rev-vdW-DF2 predicts that cyclo[CH(O)CHCHCHCHCH](ads) on Rh(100) has a shortest bond from adsorbate O to surface Rh of 2.13 Å, a shortest bond from adsorbate C to surface Rh of 2.06 Å, a O-C bond length within the adsorbate of 1.47 Å and a longest C-C bond length within the adsorbate of 1.52 Å.